Within r2SCAN+SOC, BaCa3ZnAg (Imm2) (remark: doubtful: it includes the strain energy of another functional's geometry) is found to have an energy of mixing ΔE_mix (reference states: BaCa3Zn2 and BaCa3Ag2, both in space group P4mm) of 5.882 meV per atom.